TiN(001)/m-HfO2(010)/TiN(001) stack with 3.7 extra O atoms per nm², Hf atom (bonded to 6 O at 1.98 to 2.29 Å; bonded to the added O; 3.0 Å into the monoclinic HfO2(010) from the electrode's outer plane) at interstitial O (2.0 Å into the monoclinic HfO2(010) from the electrode's outer plane) in a stack | LAK ΔSCF on r2SCAN geometries (remark: atoms' shifts narrowly missed their lab check; one small model of the interface; includes a wider rearrangement of the stack; a final state screened by an electron from the metal, up to 1 eV under the poorly screened one; the oxide's binding energies are probably too high) | ΔEB(Hf 4f) relative to HfF4 vapor (solid referred to the Fermi level, vapor to the vacuum level) -8.54 eV